Computed values

compound & symmetry & case & functional & remark & volume [Å3/atom] \\
\hline
SrCu2 & Fd-3m & - & SevenNet-l3i5 (machine-learned potential) & - & 19.5 \\
BiAlO3 & P4mm & P = 20 GPa & PBEsol+D3(BJ) & - & 9.7 \\
Zr3VC2N2 & R-3m & - & r2SCAN & not the ground state; doubtful & 11.7 \\
Cu2ZnSiSe2Te2 & Fmm2 & +2% [001] uniaxial strain & HSE06 & - & 24.3 \\